Computed values

Q: What does r2SCAN meta-GGA give for the (101) Zn2SnSiP4 surface in I-4, tetragonal (a half-occupied layer of Zn termination above P)?
A: The average surface formation energy is 1.05 J m-2 and the mean surface stress (fxx + fyy)/2 (tension positive) is 1.3 N/m.

Task: estimate the r2SCAN meta-GGA result for the (100) L12 TiPd3 surface (TiPd termination above 2 Pd and, on the other side, 2 Pd termination above TiPd).
Answer: average surface formation energy 2.05 J m-2 and mean surface stress (fxx + fyy)/2 (tension positive) 2.1 N/m

Task: estimate the r²SCAN+rVV10 result for the (110) surface of MgCdGe2As4 in I-4 (ending in As over CdGe and, on the other side, ending in As over MgGe).
Answer: average surface formation energy 0.75 J m-2 and mean surface stress (fxx + fyy)/2 (tension positive) 0.8 N/m

Q: What does r2SCAN meta-GGA give for the (10-11) SrAlSiH surface in P3m1, trigonal (H termination above Al and, on the other side, Si termination above Sr)?
A: The average surface formation energy is 1.23 J m-2 and the mean surface stress (fxx + fyy)/2 (tension positive) is 0.4 N/m.

Q: What does r2SCAN meta-GGA give for the (101) Cu2AlBS4 surface in I-4, tetragonal (Cu termination above S and, on the other side, S termination above B, S and Al)?
A: The average surface formation energy is 0.48 J m-2, the unoccupied surface-state depth (Ec − Ess) is 0.23 eV and the mean surface stress (fxx + fyy)/2 (tension positive) is 0.0 N/m.

Q: What does r2SCAN meta-GGA give for the (001) surface plane of Sr-Au-Zn-Sn compound SrAu2ZnSn in I-4m2, tetragonal (ZnSn termination above Au and, on the other side, Au termination above Sr)?
A: The average surface formation energy is 0.95 J m-2 and the mean surface stress (fxx + fyy)/2 (tension positive) is 1.2 N/m.

Task: estimate the r2SCAN meta-GGA result for the (001) surface plane of Sr3CaIr2O9 (strontium calcium iridium oxide) in P21/c, monoclinic (a half-occupied layer of Sr2Ca2 termination above O, O, O, O, O, O, Sr2Ir2, O, O and O and, on the other side, a half-occupied layer of Sr2Ca2 termination above O, O, O, O, O, O, Sr2Ir2, O, O, O, O, O, O, Sr2Ir2, O, O, O, O, O, O and Sr2Ca2).
Answer: average surface formation energy 1.35 J m-2 and mean surface stress (fxx + fyy)/2 (tension positive) 0.7 N/m

Task: estimate the r²SCAN+rVV10 result for the (0001) surface plane of CaAs (calcium arsenide) in P-62m, hexagonal (As termination above 3 Ca and, on the other side, 2 As termination above 3 Ca).
Answer: average surface formation energy 1.07 J m-2 and mean surface stress (fxx + fyy)/2 (tension positive) -0.1 N/m

Task: estimate the r2SCAN meta-GGA result for the (01-11) surface plane of Sr3Mn2WO9 (strontium manganese tungsten oxide) in P-3m1, trigonal (Sr3O3 termination above Mn2WO6 and, on the other side, Mn2WO6 termination above Sr3O3).
Answer: average surface formation energy 1.20 J m-2 and mean surface stress (fxx + fyy)/2 (tension positive) 2.3 N/m

Q: What does r2SCAN meta-GGA give for the (0001) surface plane of Sc-Zr-Ni-Al compound ScZrNi4Al2 in P-6m2, hexagonal (Sc termination above Ni and, on the other side, Ni termination above Al)?
A: The average surface formation energy is 1.66 J m-2 and the mean surface stress (fxx + fyy)/2 (tension positive) is 0.6 N/m.

Q: What does r²SCAN+rVV10 give for the (100) surface plane of Mg3HgTe4 (magnesium mercury telluride) in P-43m, cubic (a half-occupied layer of MgHg termination above 2 Te)?
A: The average surface formation energy is 0.54 J m-2, the E − E_VBM of occupied surface states is 0.47 eV and the mean surface stress (fxx + fyy)/2 (tension positive) is 0.0 N/m.

Task: estimate the r2SCAN meta-GGA result for the (0001) surface plane of Sc-Ti-Ni-Sn compound ScTiNi2Sn2 in R3m, rhombohedral (Sn termination above Ni and, on the other side, Sc termination above Ni).
Answer: average surface formation energy 1.47 J m-2 and mean surface stress (fxx + fyy)/2 (tension positive) 0.0 N/m

Q: What does r²SCAN+rVV10 give for the (20-1) surface plane of Ca-Mg-Ni compound Ca3MgNi2 in C2/m, monoclinic (a half-occupied layer of Ca termination above Mg and, on the other side, a half-occupied layer of Ca termination above CaNi)?
A: The average surface formation energy is 0.70 J m-2 and the mean surface stress (fxx + fyy)/2 (tension positive) is 0.4 N/m.

Q: What does r2SCAN meta-GGA give for the (001) surface plane of PrRh2Ge2 (praseodymium rhodium germanide) in I4/mmm, tetragonal (Ge termination above 2 Rh and, on the other side, Pr termination above Ge)?
A: The average surface formation energy is 1.23 J m-2 and the mean surface stress (fxx + fyy)/2 (tension positive) is 0.2 N/m.

Task: estimate the r2SCAN meta-GGA result for the (010) perovskite GdNiO3 surface in Pnma, orthorhombic (a half-occupied layer of O termination above Ni and, on the other side, a half-occupied layer of O termination above GdO).
Answer: average surface formation energy 1.85 J m-2 and mean surface stress (fxx + fyy)/2 (tension positive) 0.8 N/m

Q: What does r2SCAN meta-GGA give for the (010) RuSbTe surface in P21, monoclinic (Te termination above Ru and, on the other side, Sb termination above Ru)?
A: The average surface formation energy is 1.06 J m-2 and the mean surface stress (fxx + fyy)/2 (tension positive) is 0.4 N/m.

Task: estimate the r2SCAN meta-GGA result for the (001) surface plane of Th-Zn compound ThZn4 in I4/mmm, tetragonal (Th termination above Zn and, on the other side, Zn termination above 2 Zn).
Answer: average surface formation energy 1.58 J m-2 and mean surface stress (fxx + fyy)/2 (tension positive) 0.4 N/m

Q: What does r2SCAN meta-GGA give for the (01-12) surface plane of Ag2NiCr3Se8 (silver nickel chromium selenide) in R-3m, rhombohedral (2 Se termination above 2 Cr and, on the other side, Ag termination above 2 Se)?
A: The average surface formation energy is 0.56 J m-2 and the mean surface stress (fxx + fyy)/2 (tension positive) is 1.2 N/m.

Q: What does r²SCAN+rVV10 give for the (001) surface of Zn2Sn2Sb3As in C2 (ending in Sb over Zn and, on the other side, ending in Zn over Sb)?
A: The average surface formation energy is 0.71 J m-2 and the mean surface stress (fxx + fyy)/2 (tension positive) is 1.3 N/m.

Task: estimate the r2SCAN meta-GGA result for the (110) EuAl3(BO3)4 surface in C2, monoclinic (O termination above O, B and O and, on the other side, O termination above O and Al).
Answer: average surface formation energy 0.93 J m-2, E − E_VBM of occupied surface states 0.42 eV and mean surface stress (fxx + fyy)/2 (tension positive) 2.7 N/m

Task: estimate the r²SCAN+rVV10 result for the (110) CuInSiTe4 surface in I-4, tetragonal (CuInTe2 termination above Te and, on the other side, Te termination above Si).
Answer: average surface formation energy 0.51 J m-2, unoccupied surface-state depth (Ec − Ess) 0.77 eV and mean surface stress (fxx + fyy)/2 (tension positive) 0.5 N/m

Q: What does r2SCAN meta-GGA give for the (021) surface plane of InAl7N8 (indium aluminum nitride) in Cm, monoclinic (Al4N3 termination above N and, on the other side, InAl3N4 termination above N)?
A: The average surface formation energy is 2.13 J m-2, the E − E_VBM of occupied surface states is 0.59 eV, the unoccupied surface-state depth (Ec − Ess) is 1.39 eV and the mean surface stress (fxx + fyy)/2 (tension positive) is -1.4 N/m.

Task: estimate the r2SCAN meta-GGA result for the (101) surface of chalcopyrite ZnSnN2 in I-42d (ending in half a plane of Zn over N and Zn and, on the other side, ending in half a plane of Zn over N and Sn).
Answer: average surface formation energy 2.11 J m-2 and mean surface stress (fxx + fyy)/2 (tension positive) -0.4 N/m

Q: What does r2SCAN meta-GGA give for the (10-1) surface of Mg3ZnO4 in Cm (ending in Mg2O2 over MgZnO2 and, on the other side, ending in MgZnO2 over Mg2O2)?
A: The average surface formation energy is 1.40 J m-2, the E − E_VBM of occupied surface states is 0.55 eV and the mean surface stress (fxx + fyy)/2 (tension positive) is -1.2 N/m.